First-principles data

Crystal; Space group; Case; Method; Remark; Result
interfacial diffusion of Bi at the Cu(111)/TaN(0001) coincidence interface with N-terminated WC-type TaN; -; matched at 4:3 surface cells, rotated by 30°, TaN strained by -0.6% and -0.6%; RPBE; "the same calculation in r2SCAN missed its lab check; an idealized interface"; "migration barrier of the pair of substitutional Bi and a vacancy on Cu sites (along [-101]) 1.14 eV; migration barrier of the pair of substitutional Bi and a vacancy on Cu sites (along [1-21]) 1.14 eV"
reactant complex of the gas-phase oxidative addition Cu(hfac) + H2O → CuH(hfac)(OH); -; "singlet; hfac: hexafluoroacetylacetonate"; ωB97M-V//ωB97X-D3(BJ); not checked against measurements; enthalpy at 298 K relative to the separated reactants -78.0 kJ/mol
MgZnSe2; P-4m2; B on Zn's site, an ordered alloy, with the pure elements as reservoirs; HSE06 hybrid DFT; not checked against measurements; "formation energy with Fermi level in mid gap 2.52 eV; most stable charge with Fermi level in mid gap 1 e; formation energy with Fermi level at valence band top (charge +1) 1.04 eV"
hydrogen ingress at the (100) face of molybdenum; -; the most weakly bound atom of an adsorbed layer of 10.1 H atoms/nm² (8 per cell), with the others left on the surface, from its most stable site up to 2.15 Å deep to that 2.15 to 4.3 Å deep, no tunneling; RPBE + harmonic transition-state theory on rescaled rev-vdW-DF2 geometries and vibrations; not checked against measurements; "log10 of the rate constant in s⁻¹ (200 °C) 8.9; log10 of the rate constant in s⁻¹ (300 °C) 9.7; log10 of the rate constant in s⁻¹ (400 °C) 10.2"
2H-MoSe2 (P63/mmc) with S on 6.25% of the Se sites (2.0×10²¹ cm⁻³); -; bulk layered crystal, periodic array of neutral dopants, at the undoped r2SCAN+rVV10 lattice, no spin-orbit coupling; LAK on r2SCAN+rVV10 geometries; not checked against measurements; "shift of the valence band edge on doping (aligned at the host's cores) 0.014 eV; spectral weight kept by the valence band edge 99 %; share of the valence band edge on S 2.3 %; shift of the conduction band edge on doping (aligned at the host's cores) 0.011 eV; spectral weight kept by the conduction band edge 96 %; share of the conduction band edge on S 1.1 %"
4H-SiC; P6₃mc, hexagonal; V_Si–Cl_C, on the hexagonal site of C and the quasi-cubic site of Si, net spin 2 μB at charge +1 and 1 μB at charge 0; DD-r2SCAN; "the spin is unsure; from an extrapolated curve; such barriers missed their lab check, and real ones can be far lower"; "classical capture barrier from the configuration-coordinate curves (electron capture at charge +1) 2.12 eV; classical capture barrier from the configuration-coordinate curves (hole capture at charge 0) 2.33 eV"
TiBr₄* on Si-terminated C54-TiSi₂(111) precovered by H* at 17.6 nm⁻²; -; 1.36 nm² cell; optB88-vdW//rev-vdW-DF2; "the same calculation in rev-vdW-DF2 missed its lab check on clean surfaces; the surface itself rearranges; an adsorbed state may be short-lived; the layer has a lower arrangement that the search missed; the search may have missed a lower arrangement of the layer; may include a further rebuilding of the surface; it binds differently on the clean surface"; change in adsorption energy from the clean surface (positive if weaker) 0.34 eV
surface reaction CH₃CH₂I_ads → CH₃CHI_ads + H_ads on Ru(0001) with 4.9 × 10¹⁴ cm⁻² of preadsorbed C₂H₅; -; 1.02 nm² cell; RPBE//rev-vdW-DF2; "the layer has a lower arrangement that the search missed; the barrier may be too high, as the path starts above the reactants' lowest state; the layer rearranges into a higher form than its reference, and a lower one may exist; the search may have missed a lower arrangement of the layer; a reactant or product has no intact minimum; the reactant is unbound in this method, so this means little"; activation barrier from the adsorbed reactant 2.01 eV
wurtzite AlN; P63mc; Ca on Al's site next to Si on Al's site, charge +1, spin 1/2, about C1 symmetry, nucleus: Al with 4 N at 1.86 to 1.94 Å, 1.94 Å from the atom with the most spin; r2SCAN on HSE06 geometries; -; "quadrupole coupling eQVzz/h of ²⁷Al 8.52 MHz; net spin on the atom (in its Voronoi cell) -0.003 electrons"
amorphous Ga-Zn oxide (Ga:Zn = 1:2); -; "O atom (neighbours Zn at 1.89 Å (which has 2 O), Zn at 1.92 Å (4 O), Zn at 1.95 Å (4 O); 2.8 Å from the defect) at an O vacancy (charge 0; the missing O was bonded to 4 Zn; nearest metals Zn at 1.4 Å, Zn at 1.4 Å, Zn at 1.7 Å, Zn at 3.1 Å and Zn at 3.4 Å), 1 eV broadening, energy scale calibrated to ZnO's measured peak"; r2SCAN with half a core hole; "such values missed their lab check; a learned potential made the glass"; "onset of the O K-edge absorption (where the cross-section reaches 0.25 Mb) 531.01 eV; centroid of the O K-edge absorption (over 528 to 548 eV) 538.62 eV; peak energy of the O K-edge absorption (1st of 3 peaks) 533.8 eV; peak energy of the O K-edge absorption (2nd of 3 peaks) 536.2 eV; peak energy of the O K-edge absorption (3rd of 3 peaks) 539.8 eV"
gaseous Cu(nacnac)(CO); -; name: carbonyl(N,N'-dimethyl-2,4-pentanediiminato)copper; G0W0@ωB97X-D3(BJ)//ωB97X-D3(BJ); not checked against measurements; "binding energy of occupied level 25 (counted from the highest, with levels of like energy grouped) 20.9 eV; binding energy of occupied level 26 (counted from the highest, with levels of like energy grouped) 21.9 eV; binding energy of occupied level 27 (counted from the highest, with levels of like energy grouped) 22.4 eV; binding energy of occupied level 28 (counted from the highest, with levels of like energy grouped) 23.4 eV; binding energy of occupied level 29 (counted from the highest, with levels of like energy grouped) 24.0 eV; binding energy of occupied level 30 (counted from the highest, with levels of like energy grouped) 27.6 eV"
amorphous In-Ga-Zn-O (In:Ga:Zn = 1:1:4); -; "In atom (bonded to 7 O; to 6 O without the defect; 2.64 Å from the defect) at interstitial H (charge -1; as a hydroxyl; nearest metals Zn at 2.5 Å, In at 2.6 Å, Zn at 2.9 Å, In at 2.9 Å and Zn at 3.4 Å)"; r2SCAN meta-GGA; "such values missed their lab check, which had only other elements; a learned potential made the glass; metals trap two of the electrons, and in HSE06 such forms are almost never as stable as charge +1; includes a lasting rearrangement of the glass"; "quadrupole coupling C_Q of ¹¹⁵In 134 MHz; field-gradient asymmetry η 0.57"